- threefold-coordinated Si atom (C_3≡Si•) near the interface of SiO2 on polar 4H-SiC faces, 0.8 Å into the 4H-SiC from interface 1, the Si face, (0001), of 4H-SiC against SiO2, total charge 0, reaction: among the atoms of Si-H + H2S, a step that breaks Si-H and S-H and forms Si-H, Si-S and O-H: r2SCAN (remark: one path at one site in one model; a more direct path may be much lower; only H's modes are counted; not checked against measurements) zero-point correction to the forward barrier (with hydrogen) -0.069 eV, zero-point correction to the forward barrier (with deuterium) -0.049 eV, zero-point correction to the reverse barrier (with hydrogen) -0.107 eV, zero-point correction to the reverse barrier (with deuterium) -0.076 eV, zero-point correction to the reaction energy (with hydrogen) 0.038 eV, zero-point correction to the reaction energy (with deuterium) 0.027 eV
- vacant O site near the interface of orthorhombic-phase Hf0.5Zr0.5O2(100) on amorphous Al2O3, 2.1 Å into the orthorhombic Hf0.5Zr0.5O2 from interface 1, total charge +1, reaction: H in the O vacancy → the vacancy + H on a nearby anion: r2SCAN (remark: one path at one site in one model; the end is hardly a minimum; only H's modes are counted; not checked against measurements) zero-point correction to the forward barrier (with hydrogen) 0.054 eV, zero-point correction to the forward barrier (with deuterium) 0.038 eV, zero-point correction to the reverse barrier (with hydrogen) -0.005 eV, zero-point correction to the reverse barrier (with deuterium) -0.004 eV, zero-point correction to the reaction energy (with hydrogen) 0.059 eV, zero-point correction to the reaction energy (with deuterium) 0.042 eV
- O vacancy near the interface of amorphous SiO2 on single-layer MoS2, 8.0 Å into the amorphous SiO2 from interface 1, total charge 0, reaction: Si-Si + H2O → Si-OH + H-Si: r2SCAN+rVV10 (remark: one path at one site in one model; may include a change elsewhere in the stack; only H's modes are counted, with one too many at the saddle; not checked against measurements) zero-point correction to the forward barrier (with hydrogen) -0.056 eV, zero-point correction to the forward barrier (with deuterium) -0.039 eV, zero-point correction to the reverse barrier (with hydrogen) 0.014 eV, zero-point correction to the reverse barrier (with deuterium) 0.010 eV, zero-point correction to the reaction energy (with hydrogen) -0.069 eV, zero-point correction to the reaction energy (with deuterium) -0.049 eV
- dangling bond on a silicon atom with two Si and one O nearest neighbors, in the vicinity of the HfSiO4/Si(001) interface, 0.7 Å into the Si from interface 1, the upper (001) face of Si against HfSiO4, total charge -1, reaction: Si-H → H in one of that atom's back bonds: r2SCAN (remark: one path at one site in one model; the end is hardly a minimum; a carrier stays in the bands, so the reacting atoms have another charge; only H's modes are counted, with one too many at the saddle; the same calculation in HSE06 missed its lab check) zero-point correction to the forward barrier (with hydrogen) -0.036 eV, zero-point correction to the forward barrier (with deuterium) -0.025 eV, zero-point correction to the reverse barrier (with hydrogen) -0.008 eV, zero-point correction to the reverse barrier (with deuterium) -0.005 eV, zero-point correction to the reaction energy (with hydrogen) -0.028 eV, zero-point correction to the reaction energy (with deuterium) -0.020 eV